DFT results

Within DFT-r2SCAN, B1 Sn1 Ti2 [#187] is found to have a ΔHf of -0.26 eV per atom.